Computed values

* Ag₂Al₂CdHg₃S₈ (C2, no. 5): PBE0 (remark: doubtful: it includes the strain energy of another functional's geometry) energy of mixing ΔE_mix (reference states: AgCd₂AlS₄ and AgHg₂AlS₄, both in space group Ama2) -2.083 meV atom⁻¹